First-principles data

PBEsol ΔSCF on HSE06 geometries predicts that an O atom (bonded to 3 Al at 1.72 to 1.88 Å; 1.8 Å from the defect's centre; 3.2 Å into the amorphous Al2O3 from the interface) at an O vacancy (charge +2; 2.0 Å into the amorphous Al2O3 from the interface) in a stack of ZrO$_{2}$ on Al$_{2}$O$_{3}$ (both amorphous) (remark: atoms' shifts narrowly missed their lab check; one small model of the interface; includes a wider rearrangement of the stack) has an O 1s core-level shift relative to the same atom in the defect-free structure of 0.87 eV, an O 1s ΔBE, initial-state part (with defect minus without, same atom) of 1.09 eV and a contribution of final-state screening to the oxygen 1s XPS shift compared with the same atom without the defect of -0.22 eV.
LAK ΔSCF on r²SCAN geometries gives an O atom (neighbours Ga at 1.87 Å (which has 4 O), In at 2.15 Å (6 O), In at 2.16 Å (4 O); 2.44 Å from the defect) at interstitial H (charge -1; as H on metal; nearest metals Ga at 1.8 Å, In at 1.9 Å, Ga at 2.6 Å, In at 2.8 Å and Zn at 3.5 Å) in amorphous InGaZnO4 (cooled at 3 K/ps) (remark: not checked against measurements; a learned potential made the glass; usually not the lowest form at this charge; includes a lasting rearrangement of the glass; without the cell's charged background, about 0.2 eV higher per unit of positive charge) an O 1s core-level shift (CLS) from the mean O binding energy in the pristine film of -0.62 eV.